DFT results

## TiHfSi2 (Pmc21), (010) facet, film 15.4 angstroms in thickness
PBEsol results
density of states within about 0.2 eV of the Fermi level: 0.615 states/eV per atom

## Pb2SnSiCGe3 (Amm2)
PBEsol results
density of states within about 0.2 eV of the Fermi level: 0.154 states/eV per atom

## Rh2Al9 (P21/c), (001) surface, 13.0 Å film
PBEsol results
density of states within about 0.2 eV of the Fermi level: 0.355 states/eV per atom

## gamma AlTi, (110) facet, film 12.0 angstroms in thickness
r2SCAN results
density of states within about 0.2 eV of the Fermi level: 0.851 states/eV per atom

## hcp Ag
SCC-DFTB (tight binding) results
density of states within about 0.2 eV of the Fermi level: 0.342 states/eV per atom
mean Fermi velocity: 11.48 10⁵ m/s

## SiC (Cm)
PBE results
density of states within about 0.2 eV of the Fermi level: 0.169 states/eV per atom

## Ga8LiNa (C2/m), (010) facet, film 4.2 angstroms in thickness
AM05 results
remark: doubtful
density of states within about 0.2 eV of the Fermi level: 0.187 states/eV per atom

## beta-PdBi2
vdW-DF-cx results
density of states within about 0.2 eV of the Fermi level: 0.388 states/eV per atom
mean Fermi velocity: 9.458 10⁵ m/s

## CuCo (R-3m)
PBE+rVV10L results
density of states within about 0.2 eV of the Fermi level: 0.935 states/eV per atom
mean Fermi velocity: 3.530 10⁵ m/s
spin polarisation near the Fermi level: -63.94 %
largest spin moment on one atom: 1.611 μB

## L12 Au3Pd (Pm-3m), (111) facet, film 9.5 angstroms in thickness
vdW-DF2 results
remark: doubtful
density of states within about 0.2 eV of the Fermi level: 0.395 states/eV per atom

## MgBaGe (P4/nmm), (100) facet, film 11.6 angstroms in thickness
PBE results
remark: doubtful
density of states within about 0.2 eV of the Fermi level: 0.258 states/eV per atom

## In (I4/mmm), (001) facet, film 6.5 angstroms in thickness
PBE+D3(BJ) results
remark: doubtful
density of states within about 0.2 eV of the Fermi level: 0.580 states/eV per atom

## khatyrkite (CuAl2)
optB88-vdW results
density of states within about 0.2 eV of the Fermi level: 0.355 states/eV per atom

## MoTaN2 (P3m1), (11-20) facet, film 6.1 angstroms in thickness
PBEsol results
density of states within about 0.2 eV of the Fermi level: 0.380 states/eV per atom

## NiBe3 (I4/mmm), (100) facet, film 6.3 angstroms in thickness
r2SCAN results
density of states within about 0.2 eV of the Fermi level: 0.393 states/eV per atom

## IrScSi3 (I4mm), (100) facet, film 8.1 angstroms in thickness
PBEsol results
density of states within about 0.2 eV of the Fermi level: 0.408 states/eV per atom

## rocksalt TiN, (110) facet, film 10.4 angstroms in thickness
PBEsol results
density of states within about 0.2 eV of the Fermi level: 0.453 states/eV per atom

## CoRh (R-3m)
LDA (VWN) results
density of states within about 0.2 eV of the Fermi level: 1.595 states/eV per atom
mean Fermi velocity: 3.435 10⁵ m/s
spin polarisation near the Fermi level: -20.06 %
largest spin moment on one atom: 1.791 μB

## Sn2AuCu2Ag (I4mm)
PBE+D3 results
density of states within about 0.2 eV of the Fermi level: 0.337 states/eV per atom

## ReMoS3Se (Pmn21), 2D form, layer count 2
LDA results
density of states within about 0.2 eV of the Fermi level: 0.458 states/eV per atom

## ZrTi2CN2 (I4/mmm), (110) facet, film 4.4 angstroms in thickness
PBEsol results
density of states within about 0.2 eV of the Fermi level: 0.494 states/eV per atom

## VMnN2 (R-3m), (11-20) facet, film 7.2 angstroms in thickness
revPBE results
density of states within about 0.2 eV of the Fermi level: 0.645 states/eV per atom
spin polarisation near the Fermi level: -0.77 %
largest spin moment on one atom: 3.741 μB

## orthorhombic NiGe
PBEsol results
density of states within about 0.2 eV of the Fermi level: 0.298 states/eV per atom

## ThGe2 (I41/amd), (110) facet, film 7.1 angstroms in thickness
r2SCAN results
density of states within about 0.2 eV of the Fermi level: 0.457 states/eV per atom

## rhombohedral GeSb2Te4, (10-11) facet, film 3.7 angstroms in thickness
PBE results
remark: doubtful
density of states within about 0.2 eV of the Fermi level: 0.522 states/eV per atom

## Pd2CoMn (Pmmm), (110) facet, film 6.7 angstroms in thickness
revPBE results
density of states within about 0.2 eV of the Fermi level: 0.978 states/eV per atom
spin polarisation near the Fermi level: -73.69 %
largest spin moment on one atom: 4.005 μB

## Co4Pt2Ni (C2/m), (100) surface, 12.7 Å film
optB88-vdW results
density of states within about 0.2 eV of the Fermi level: 1.237 states/eV per atom
spin polarisation near the Fermi level: -67.75 %
largest spin moment on one atom: 1.906 μB

## IrCu (P-6m2), (11-20) surface, 8.0 Å film
LDA results
density of states within about 0.2 eV of the Fermi level: 1.104 states/eV per atom

## IrWO4 (Cmmm), (010) facet, film 6.7 angstroms in thickness
r2SCAN results
density of states within about 0.2 eV of the Fermi level: 0.696 states/eV per atom

## SnHfS3Se (Cm), 2D form, 1 ML
rev-vdW-DF2 results
density of states within about 0.2 eV of the Fermi level: 0.125 states/eV per atom

## TiMoPt2Ni2 (Cm), (010) surface, 5.5 Å film
PBEsol results
density of states within about 0.2 eV of the Fermi level: 0.947 states/eV per atom

## TiLaGe2 (Cmcm)
PBE results
density of states within about 0.2 eV of the Fermi level: 0.638 states/eV per atom